DFT results

When a crystalline MoNi gate electrode on a-ZrO2, with 4.5 O/nm² at the interface is calculated with r²SCAN (remark: a learned potential made the glass), the vacuum WF of the gate electrode with the dielectric removed is 5.218 eV and the unrelaxed interfacial separation energy per unit area is 2.849 J m⁻².
When a crystalline Mo3TaC4 gate electrode on a-ZrO2, with 4.5 O/nm² at the interface is calculated with r²SCAN (remark: a learned potential made the glass), the vacuum WF of the gate electrode with the dielectric removed is 5.412 eV.
We ran r²SCAN on a crystalline MoWC2 gate electrode on a-HfO2, with 4.5 O/nm² at the interface (remark: a learned potential made the glass) and found that its vacuum WF of the gate electrode with the dielectric removed is 5.479 eV.
When a crystalline Hf3Pd gate electrode on a-ZrO2 is calculated with r²SCAN (remark: a learned potential made the glass), the vacuum WF of the gate electrode with the dielectric removed is 3.729 eV and the unrelaxed interfacial separation energy per unit area is 4.615 J m⁻².